First-principles data

r2SCAN+U predicts that CoNbF6 [I4/m, No. 87] has a ΔHf of -2.9 eV atom⁻¹.

r2SCAN+U gives BaCaVO(PO4)2 [P21/c] a ΔHf of -3.0 eV atom⁻¹.

r2SCAN+U+rVV10 gives CrVF7 [C2221, No. 20] a ΔHf of -3.0 eV atom⁻¹.

r2SCAN gives Mn2GaSi [I4/mmm, No. 139] a magnetic moment of 0.0 μ_B/atom.

r2SCAN predicts that Y5N4 [R-3m] has a calculated density of 5.54 g/cc, an E_hull (compound itself excluded from the hull) of 9 meV atom⁻¹, a cohesive energy (E_coh) of 6.15 eV atom⁻¹ and a density of states at the Fermi level of 0.17 per eV per atom.

r2SCAN gives Cu3GeO4 [C2/m] a ΔHf of -1.1 eV atom⁻¹.

derived from r2SCAN and from diffusion Monte Carlo on cohesion (with LDA's fixed nodes) predicts that LiBe3O2(BO3) [P21] has a DMC cohesive energy density of 0.808 eV/Å³.

r2SCAN predicts that WIr3Si4 [R3] has a ΔHf of -0.4 eV atom⁻¹.

r2SCAN gives InTiWN2 [P4mm] a mean atomic volume of 14 Å^3/atom.

r2SCAN+U gives Lu2NiO4 [Cmc21] a mean atomic volume of 12 Å^3/atom.

r2SCAN+rVV10 gives CuPtS2 [P42/mmc, No. 131] a mean atomic volume of 18 Å^3/atom.

r2SCAN gives Zn3MoO6 [Pnma] a ΔHf of -1.8 eV atom⁻¹.